## V4SiC2S in P-6m2
r²SCAN results
density: 5.335 g/cc
average nearest-neighbour interatomic distance: 2.154 Å
a: 3.042 Å
unit-cell edge length c: 11.18 Å
mean distance d_avg of the 3 nearest atoms from the V site: 2.051 Å

## NaTlTe₂ in P6̄m2, no. 187
r²SCAN results
density: 5.551 g/cc
average nearest-neighbour interatomic distance: 3.102 Å
a: 5.026 Å
unit-cell edge length c: 6.600 Å
mean first-shell distance ⟨R⟩ for the Te site: 2.861 Å